Simulation summary

Cs2NiP2S6 [P21/c], neutral S antisite on the P site, 44-atom supercell, elemental reference states by PET-OMat-S (machine-learned potential) -> E_form 2.66 eV
CaNi2RuO6 [R3], neutral Ni vacancy (site 2 of 2), 40-atom cell, from the pure elements by GGA-PBEsol (remark: doubtful: the cell isn't fully relaxed) -> E_form 1.09 eV
Hf2Te3 [R-3], neutral N interstitial, 30-atom cell, Te-rich by r²SCAN (remark: doubtful) -> E_form -0.64 eV
NiPd3Si4 [Pm], neutral Si-site vacancy (site 3 of 4), 32-atom supercell, elemental reference states by r2SCAN+SOC (remark: doubtful: it includes the strain energy of another functional's geometry) -> E_form 0.71 eV
AsP2Sb3Sc6 [C2/m], neutral Sb antisite on the P site, 36-atom supercell, elemental reference states by LDA (remark: doubtful: it includes the strain energy of another functional's geometry) -> E_form 0.95 eV
Cu8Ti7W [Amm2], neutral Ti-site vacancy (site 2 of 5), 32-atom supercell, elemental reference states by r2SCAN+SOC (remark: doubtful: it includes the strain energy of another functional's geometry) -> E_form 3.26 eV
Hf2Ni4Si4Zr [C2/m], neutral Ni antisite on the Si site (9-fold site), 33-atom supercell, elemental reference states by r²SCAN -> E_form 1.76 eV
Sn4S3Se4Te [Pm], neutral S vacancy (site 1 of 3), 24-atom cell, from the pure elements by r2SCAN+D3(BJ) -> E_form 1.71 eV
Sc4RuInGa2 [R-3m], neutral In-on-Sc antisite (8-fold site), 32-atom cell, from the pure elements by PET-MAD-S 1.6 (machine-learned potential) -> E_form 1.15 eV
BiScZr [I4/mmm], neutral Bi-site vacancy, 30-atom supercell, elemental reference states by BEEF-vdW (remark: doubtful: it includes the strain energy of another functional's geometry) -> E_form 3.35 eV
Mg3Y3IrCuZn [P3], neutral Mg-on-Y antisite, 27-atom cell, from the pure elements by GGA-PBEsol -> E_form 0.91 eV
YSc2Zn [P4mm], neutral Sc vacancy (4-fold site), 32-atom cell, from the pure elements by r2SCAN+SOC (remark: doubtful: it includes the strain energy of another functional's geometry) -> E_form 1.97 eV
Ga4MgO8Zn [R3m], neutral O-site vacancy (next to 4 Ga), 28-atom supercell, elemental reference states by TM (remark: doubtful: it includes the strain energy of another functional's geometry) -> E_form 5.13 eV
MoNb3Ru2 [P4/mmm], neutral Ru antisite on the Nb site (14-fold site), 24-atom supercell, elemental reference states by SCAN (remark: doubtful: it includes the strain energy of another functional's geometry) -> E_form 1.19 eV
YRh2NiSi2 [Imma], neutral Y vacancy, 36-atom cell, from the pure elements by PET-OMAD-S (machine-learned potential) -> E_form 3.66 eV
Co3In2Ni3 [Amm2], neutral In antisite on the Ni site (site 1 of 2), 32-atom supercell, elemental reference states by r²SCAN -> E_form 0.77 eV